Simulation summary

Formula	Space group	Method	Resistivity times mean free path along worst axis [×10⁻¹⁶ Ω m²]
B4Mn4Y	P2/c, No. 13	r2SCAN	56.3